First-principles data

Crystal; System; Theory; Remark; Electron affinity [eV]
InOCl (indium oxide chloride); two-dimensional crystal; HSE06; -; 4.47
BN (boron nitride); two-dimensional crystal, under an in-plane biaxial strain of -1.5%; PBEsol; doubtful; 1.08
Sb₂Te₃ (antimony tritelluride); two-dimensional crystal, in-plane uniaxial ε = +2%, ⊥ shortest lattice translation; PBE; -; 3.91
Mo₃S₄Se₂; two-dimensional crystal; LDA; doubtful; 4.43
ordered In₀.₅Ga₀.₅S; two-dimensional crystal, using the InGaSe₂ cell parameters; PBE+D3(BJ); doubtful; 4.89
SnPt3S2Se6; sheet; PBE; -; 4.53
TiSnS₄; two-dimensional crystal; PBE; -; 6.33
Pt₃SeS₅; two-dimensional crystal, under an in-plane biaxial strain of +1.5%; PBE; doubtful; 4.73
HfSSe; two-dimensional crystal; r2SCAN+SOC; -; 5.68
SnScSbTe4; sheet; PW91; doubtful; 3.93
MoS2; sheet, +0.75% uniaxial strain along a shortest lattice vector; PBEsol; -; 4.22
ZrTiS2Se2; sheet; HSE06; doubtful: the step to a band edge, which was taken from another method's bands, may not hold here; 5.26
HfTiSiGeTe8; sheet; r²SCAN; doubtful; 4.09
GaTe (gallium(II) telluride); two-dimensional crystal; PBEsol; -; 3.82
ordered Mo₀.₂₅W₀.₇₅Se₂; two-dimensional crystal, under an in-plane biaxial strain of +3%; PBE; -; 4.11
ordered In₀.₅Ga₀.₅Se; two-dimensional crystal, uniaxial ε = +1% along the shortest lattice translation; HSE06@PBE; doubtful; 4.11